Simulation summary

crystal & symmetry & system & functional & HSE06 exfoliation energy without dispersion correction [meV/Å^2] \\
\hline
iodine dioxide & P21/c, #14 & scheme: MBD, parts: layers & HSE06 without dispersion (on r²SCAN+rVV10's structures) & 4.3 \\